{"compound": "RbCu4Se3", "space_group": "P4/mmm", "system": "copper–rubidium anti-site defect pair, charge: 0", "method": "r²SCAN", "remark": "ends as another defect, in which an exchanged atom lies far from the site that it was given", "energy to exchange two nearby atoms [eV]": 1.93}
{"compound": "CeNi2Sb2", "space_group": "P4/nmm", "system": "nickel–antimony anti-site defect pair, charge: 0", "method": "r²SCAN", "energy to exchange two nearby atoms [eV]": 2.94}
{"compound": "BaNb7O9", "space_group": "P4/mmm", "system": "Ba and Nb on each other's sites, charge: 0", "method": "r²SCAN", "remark": "ends as another defect, in which an exchanged atom lies far from the site that it was given", "energy to exchange two nearby atoms [eV]": 7.27}
{"compound": "Ta3B2", "space_group": "P4/mbm", "system": "B and Ta on each other's sites, charge: 0", "method": "r²SCAN", "energy to exchange two nearby atoms [eV]": 9.94}
{"compound": "Nb2CS MAX phase", "space_group": "P63/mmc", "system": "C and S on each other's sites, charge: 0", "method": "r²SCAN", "energy to exchange two nearby atoms [eV]": 2.65}
{"compound": "TiSn3O8", "space_group": "Immm", "system": "tin–titanium anti-site defect pair, charge: 0", "method": "r²SCAN", "energy to exchange two nearby atoms [eV]": -0.20}
{"compound": "SnF4", "space_group": "I4/mmm", "system": "fluorine–tin anti-site defect pair, charge: 0", "method": "r2SCAN+rVV10", "remark": "ends as another defect, in which an exchanged atom lies far from the site that it was given", "energy to exchange two nearby atoms [eV]": 6.11}
{"compound": "Y3AlN", "space_group": "Pm-3m", "system": "aluminum–yttrium anti-site defect pair, charge: 0", "method": "r²SCAN", "energy to exchange two nearby atoms [eV]": 5.30}
{"compound": "YCoGa", "space_group": "Pnma", "system": "cobalt–gallium anti-site defect pair, charge: 0", "method": "r²SCAN", "energy to exchange two nearby atoms [eV]": 0.53}
{"compound": "BaSrZn4", "space_group": "Immm", "system": "Ba and Sr on each other's sites, charge: 0", "method": "r²SCAN", "energy to exchange two nearby atoms [eV]": -0.01}
{"compound": "Sr2CdZnO2Se2", "space_group": "P3m1", "system": "cadmium–zinc anti-site defect pair, charge: 0", "method": "r²SCAN", "energy to exchange two nearby atoms [eV]": -0.01}
{"compound": "CrB-type ScSi", "space_group": "Cmcm", "system": "Sc and Si on each other's sites, charge: 0", "method": "r²SCAN", "remark": "ends as another defect, in which an exchanged atom lies far from the site that it was given", "energy to exchange two nearby atoms [eV]": 4.83}
{"compound": "Cu2GeS3", "space_group": "Imm2", "system": "copper–germanium anti-site defect pair, charge: 0", "method": "r²SCAN", "energy to exchange two nearby atoms [eV]": 1.58}
{"compound": "TaW3", "space_group": "Cmcm", "system": "tantalum–tungsten anti-site defect pair, charge: 0", "method": "r²SCAN", "energy to exchange two nearby atoms [eV]": 0.00}
{"compound": "orthorhombic Cu2ZnGeS4", "system": "copper–zinc anti-site defect pair, charge: 0", "method": "r²SCAN", "energy to exchange two nearby atoms [eV]": 0.19}
{"compound": "Ca5Si2N6", "space_group": "C2/m", "system": "Ca and Si on each other's sites, charge: 0", "method": "r²SCAN", "energy to exchange two nearby atoms [eV]": 4.51}
{"compound": "Zr6Rh7Al16", "space_group": "Fm-3m", "system": "aluminum–rhodium anti-site defect pair, charge: 0", "method": "r²SCAN", "energy to exchange two nearby atoms [eV]": 1.42}
{"compound": "BaIn2O4", "space_group": "P21/c", "system": "Ba and In on each other's sites, charge: 0", "method": "r²SCAN", "energy to exchange two nearby atoms [eV]": 0.89}
{"compound": "YBO2Se", "space_group": "Cmc21", "system": "B and Y on each other's sites, charge: 0", "method": "r²SCAN", "remark": "ends as another defect, in which an exchanged atom lies far from the site that it was given", "energy to exchange two nearby atoms [eV]": 4.64}
{"compound": "BaAgP3O9", "space_group": "P212121", "system": "Ag and Ba on each other's sites, charge: 0", "method": "r²SCAN", "energy to exchange two nearby atoms [eV]": 1.11}
{"compound": "NiTi3S6", "space_group": "R-3", "system": "nickel–titanium anti-site defect pair, charge: 0", "method": "r²SCAN", "energy to exchange two nearby atoms [eV]": 0.94}
{"compound": "MgZn2N2", "space_group": "P-3m1", "system": "magnesium–zinc anti-site defect pair, charge: 0", "method": "r²SCAN", "energy to exchange two nearby atoms [eV]": 0.90}
{"compound": "CaCu4Al8", "space_group": "I4/mmm", "system": "aluminum–copper anti-site defect pair, charge: 0", "method": "r²SCAN", "energy to exchange two nearby atoms [eV]": 0.47}
{"compound": "CrCoSi", "space_group": "Pnma", "system": "cobalt–chromium anti-site defect pair, charge: 0", "method": "r²SCAN", "energy to exchange two nearby atoms [eV]": 2.14}
{"compound": "Mg2VO3", "space_group": "Immm", "system": "magnesium–vanadium anti-site defect pair, charge: 0", "method": "r2SCAN+U", "energy to exchange two nearby atoms [eV]": 0.12}
{"compound": "ScMn6Ge6", "space_group": "P6/mmm", "system": "germanium–manganese anti-site defect pair, charge: 0", "method": "r²SCAN", "energy to exchange two nearby atoms [eV]": 2.48}
{"compound": "Ca2RuO4", "space_group": "Pbca", "system": "calcium–ruthenium anti-site defect pair, charge: 0", "method": "r²SCAN", "energy to exchange two nearby atoms [eV]": 2.34}
{"compound": "SrPdSi3", "space_group": "I4mm", "system": "Pd and Si on each other's sites, charge: 0", "method": "r²SCAN", "energy to exchange two nearby atoms [eV]": 0.38}
{"compound": "Sr2ScGaO5", "space_group": "Ima2", "system": "gallium–scandium anti-site defect pair, charge: 0", "method": "r²SCAN", "energy to exchange two nearby atoms [eV]": 1.01}
{"compound": "B3 BeTe", "system": "beryllium–tellurium anti-site defect pair, charge: 0", "method": "r²SCAN", "energy to exchange two nearby atoms [eV]": 9.86}
{"compound": "WSeS", "space_group": "P-6m2", "system": "sulfur–selenium anti-site defect pair, charge: 0", "method": "r2SCAN+rVV10", "energy to exchange two nearby atoms [eV]": -0.13}
{"compound": "Ni2ZrSb", "space_group": "P63/mmc", "system": "Ni and Sb on each other's sites, charge: 0", "method": "r²SCAN", "energy to exchange two nearby atoms [eV]": 3.02}